First-principles data

Calculations on Cu₂CdSiSTe₃ [Cm] with LDA yield a V/N of 24.6 Å³ per atom.
With r²SCAN, we obtain for Ta₃Pd₂ [I4/mmm] (ε_biax = -1% in the (001) plane) a lattice parameter a of 3.252 Å, a c-axis length of 15.67 Å, a crystallographic density Dx of 15.14 g/cc, a mean nearest-neighbor separation of 2.732 Å, a shortest Ta–neighbor distance in the first coordination shell of 2.702 Å and a d_max from Ta to its first coordination shell of 3.373 Å.
Calculations on Pb₄HgS₂Se₃ [R3m] with vdW-DF2 (remark: doubtful: the gap is so narrow that the bands may be inverted) yield a me* of 0.13 m_0.
With r²SCAN, we obtain for Y₂NiSi [Amm2] a density of electronic states g(E) within roughly 0.2 eV on either side of the Fermi level of 0.778 states/eV per atom and an average Fermi velocity of 2.357 10⁵ m/s.
With r²SCAN, we obtain for CuCd₂AlSe₄ [I4̄2m] (keeping the CuZn₂AlSe₄ lattice) a computed direct gap Eg,dir of 1.472 eV.
With PET-OMat-S (machine-learned potential), we obtain for Al5N4P [I-4m2] (remark: without LO-TO splitting) a highest Γ-point phonon frequency of 721 1/cm.
With BEEF-vdW, we obtain for Sr2PtAl [Amm2] a V/N of 30.6 Å³ per atom.
Calculations on W₂AuPd₃ [Pmm2] (uniaxial ε_[001] = +2.4%, ε⊥ = 0) with CHGNet 0.3.0 (machine-learned potential) yield a min. optical phonon freq. at Γ (imag. as negative) of 32.99 1/cm.
With Stillinger-Weber (force field), we obtain for Cd₅ZnS₂Te₄ [P3m1] a V/N of 29.8 Å³ per atom.
With HSE, we obtain for Ti₂TaRh [P4/mmm] a density of electronic states g(E) within roughly 0.2 eV on either side of the Fermi level of 0.553 states/eV per atom, an average Fermi velocity of 5.028 10⁵ m/s, a G_Hill of 86.90 GPa, an E_Hill of 225.8 GPa, a stiffness matrix element C11 of 308.8 GPa and a stiffness matrix element C12 of 135.7 GPa.
Calculations on Zr₂VFe₃ [R3̄m] (at 16 GPa) with r²SCAN (remark: doubtful) yield a density of electronic states g(E) within roughly 0.2 eV on either side of the Fermi level of 0.719 states/eV per atom, a spin polarisation near the Fermi level of 19.59 % and a highest spin moment of any atom of 1.992 μ_B.
Calculations on TiRu₃ [P6₃/mmc] with MACE-MPA-0 (machine-learned potential) yield a min. optical phonon freq. at Γ (imag. as negative) of 50.42 1/cm.
Calculations on Sr2MgAlIn2 [Cm] with LDA yield a density of electronic states g(E) within roughly 0.4 eV on either side of the Fermi level of 0.466 states/eV per atom.
Calculations on ordered CuIn₀.₅Al₀.₅Se₁.₅S₀.₅ [P1] with GGA-PBEsol yield a me* of 0.07 m_0.
Calculations on NbMoSe₃Te [P3m1] with rVV10 (remark: doubtful: two programs disagree under rVV10) yield a magnetic moment per atom of 0.10 μB/atom.
With GGA-PBEsol, we obtain for LaCu₄Ga [Cmmm] (remark: without LO-TO splitting) a highest Γ-point phonon frequency of 236 1/cm.